Computed values

Formula  Space group  System  Functional  Remark  Electron band mass [m_0]
ordered SnS₁.₅Se₀.₅  Cm  free-standing 2D crystal, 1-layer  r2SCAN+D3(BJ)  doubtful  0.36
ordered In₀.₄Ga₀.₆As  Cm  -  r2SCAN  -  0.03
Ga₃AlLi₄O₈  C2  -  PBE  -  0.43
Ti₄Ba₂PbSrO₁₂  I4/mmm  -  PBE+U  doubtful  0.66
CdLi₄Na₂Cl₈  I4/mmm  -  PBE+D3(BJ)  -  0.51
epsilon-InSe  -  free-standing 2D crystal, 1-layer  vdW-DF2  -  0.18
ordered ZnSe₀.₅Te₀.₅  P3m1  -  LDA  -  0.09
Sn₃GeSi₈  C2  -  LDA  doubtful: it relaxed to a cell whose proportions differ from the given one's by over 8%  0.26
Bi₄CdCaO₁₂  Pm  -  r2SCAN  -  0.56
ordered In₀.₅Ga₀.₅N  C2/m  -  LDA  doubtful: the gap is so narrow that the bands may be inverted  0.31
Hf₃SiO₈  Immm  -  PBEsol  -  0.78
ordered Hf₀.₇₅Ti₀.₂₅O₂  Immm  -  PBE  doubtful  1.39